Calculated properties

| crystal | space group | theory | result |
|---|---|---|---|
| ZnZr2Sb | P2_1/m, no. 11 | DFT-r2SCAN | interband ε2 (3 eV) 13; interband ε2 (5 eV) 10 |
| Cu2YCa | P4/mmm, no. 123 | DFT-r2SCAN | interband ε2 (0.5 eV) 40; interband ε2 (0.75 eV) 51; interband ε2 (1 eV) 19; interband ε2 (1.25 eV) 9.6; interband ε2 (1.5 eV) 8.2; interband ε2 (2 eV) 6.3 |
| BiAu2Sb | Pmmn, no. 59 | r²SCAN+rVV10 | interband ε2 (3 eV) 16; interband ε2 (5 eV) 5.4 |
| CoCaGe3 | I4mm, no. 107 | DFT-r2SCAN | interband ε2 (0.5 eV) 53; interband ε2 (0.75 eV) 33; interband ε2 (1 eV) 47; interband ε2 (1.25 eV) 53; interband ε2 (1.5 eV) 23; interband ε2 (2 eV) 21 |
| Sc3AgAu2 | P-3m1 | DFT-r2SCAN | interband ε2 (0.5 eV) 76; interband ε2 (0.75 eV) 25; interband ε2 (1 eV) 11; interband ε2 (1.25 eV) 6.9; interband ε2 (1.5 eV) 7.0; interband ε2 (2 eV) 5.5 |
| ZnCuMg14 | P-6m2, no. 187 | DFT-r2SCAN | interband ε2 (0.5 eV) 73; interband ε2 (0.75 eV) 85; interband ε2 (1 eV) 111; interband ε2 (1.25 eV) 62; interband ε2 (1.5 eV) 37; interband ε2 (2 eV) 12 |
| InAuZr6 | Pm-3, no. 200 | DFT-r2SCAN | interband ε2 (0.5 eV) 70; interband ε2 (0.75 eV) 77; interband ε2 (1 eV) 55; interband ε2 (1.25 eV) 47; interband ε2 (1.5 eV) 44; interband ε2 (2 eV) 21 |
| VPt6Sb | P4/mmm | DFT-r2SCAN | interband ε2 (3 eV) 22; interband ε2 (5 eV) 7.5 |
| Ta3Ru | Immm | DFT-r2SCAN | interband ε2 (3 eV) 18; interband ε2 (5 eV) 15 |
| Pd8Mg2Te | Immm, no. 71 | DFT-r2SCAN | interband ε2 (3 eV) 10; interband ε2 (5 eV) 5.2 |
| La6Zn5Sn | Cmmm | DFT-r2SCAN | interband ε2 (3 eV) 11; interband ε2 (5 eV) 6.1 |
| skutterudite RhP3 | - | DFT-r2SCAN | interband ε2 (3 eV) 17; interband ε2 (5 eV) 15 |
| ScLa3 | I4/mmm, no. 139 | DFT-r2SCAN | interband ε2 (0.5 eV) 122; interband ε2 (0.75 eV) 78; interband ε2 (1 eV) 53; interband ε2 (1.25 eV) 39; interband ε2 (1.5 eV) 33; interband ε2 (2 eV) 21 |
| Sc6C2O | C2/m | DFT-r2SCAN | interband ε2 (3 eV) 7.0; interband ε2 (5 eV) 6.7 |
| InZnHfMg | Pmmm, no. 47 | DFT-r2SCAN | interband ε2 (0.5 eV) 24; interband ε2 (0.75 eV) 23; interband ε2 (1 eV) 21; interband ε2 (1.25 eV) 20; interband ε2 (1.5 eV) 19; interband ε2 (2 eV) 20 |
| Rh6BSb2 | C2/m, no. 12 | DFT-r2SCAN | interband ε2 (0.5 eV) 25; interband ε2 (0.75 eV) 33; interband ε2 (1 eV) 25; interband ε2 (1.25 eV) 35; interband ε2 (1.5 eV) 51; interband ε2 (2 eV) 37 |
| VRuPd | Cmc21 | DFT-r2SCAN | interband ε2 (0.5 eV) 88; interband ε2 (0.75 eV) 63; interband ε2 (1 eV) 55; interband ε2 (1.25 eV) 54; interband ε2 (1.5 eV) 49; interband ε2 (2 eV) 38 |
| Ba2Au7Al12 | P-6 | DFT-r2SCAN | interband ε2 (3 eV) 15; interband ε2 (5 eV) 4.5 |
| AlZn3Au4Y2 | P-4m2, no. 115 | DFT-r2SCAN | interband ε2 (0.5 eV) 136; interband ε2 (0.75 eV) 74; interband ε2 (1 eV) 38; interband ε2 (1.25 eV) 28; interband ε2 (1.5 eV) 15; interband ε2 (2 eV) 9.0 |
| Ni2Rh2Zn | C2/m | DFT-r2SCAN | interband ε2 (3 eV) 13; interband ε2 (5 eV) 5.5 |
| Y6PdCu5 | Cmmm | DFT-r2SCAN | interband ε2 (3 eV) 6.3; interband ε2 (5 eV) 8.9 |
| hexagonal Mn5Si3 | P6_3/mcm, no. 193 | DFT-r2SCAN | interband ε2 (0.5 eV) 47; interband ε2 (0.75 eV) 29; interband ε2 (1 eV) 29; interband ε2 (1.25 eV) 25; interband ε2 (1.5 eV) 24; interband ε2 (2 eV) 21 |
| Al5Rh | I4/mcm, no. 140 | DFT-r2SCAN | interband ε2 (3 eV) 22; interband ε2 (5 eV) 8.2 |
| Nb2AuS4 | P3m1, no. 156 | r²SCAN+rVV10 | interband ε2 (0.5 eV) 0.05; interband ε2 (0.75 eV) 0.00; interband ε2 (1 eV) 1.0; interband ε2 (1.25 eV) 5.5; interband ε2 (1.5 eV) 5.2; interband ε2 (2 eV) 4.4 |
| Ag4Zn3Al2 | P-1 | DFT-r2SCAN | interband ε2 (3 eV) 15; interband ε2 (5 eV) 2.7 |
| AlIr5Ti4 | P4/mmm, no. 123 | DFT-r2SCAN | interband ε2 (3 eV) 22; interband ε2 (5 eV) 14 |
| Cr3Mo2V | Cmmm, no. 65 | DFT-r2SCAN | interband ε2 (0.5 eV) 28; interband ε2 (0.75 eV) 22; interband ε2 (1 eV) 26; interband ε2 (1.25 eV) 29; interband ε2 (1.5 eV) 31; interband ε2 (2 eV) 37 |
| Ti2Ge | P-62m | DFT-r2SCAN | interband ε2 (3 eV) 19; interband ε2 (5 eV) 11 |
| Mg5TaIr6 | Immm | DFT-r2SCAN | interband ε2 (0.5 eV) 71; interband ε2 (0.75 eV) 41; interband ε2 (1 eV) 19; interband ε2 (1.25 eV) 15; interband ε2 (1.5 eV) 16; interband ε2 (2 eV) 19 |
| GaLa2Sb4 | P-4m2, no. 115 | r²SCAN+rVV10 | interband ε2 (0.5 eV) 34; interband ε2 (0.75 eV) 18; interband ε2 (1 eV) 14; interband ε2 (1.25 eV) 12; interband ε2 (1.5 eV) 12; interband ε2 (2 eV) 14 |
| ZrNi3 | R-3m | DFT-r2SCAN | interband ε2 (0.5 eV) 11; interband ε2 (0.75 eV) 25; interband ε2 (1 eV) 28; interband ε2 (1.25 eV) 40; interband ε2 (1.5 eV) 41; interband ε2 (2 eV) 35 |
| Zn3MgBa2Ge4 | P-4m2, no. 115 | DFT-r2SCAN | interband ε2 (0.5 eV) 27; interband ε2 (0.75 eV) 14; interband ε2 (1 eV) 9.7; interband ε2 (1.25 eV) 8.0; interband ε2 (1.5 eV) 13; interband ε2 (2 eV) 17 |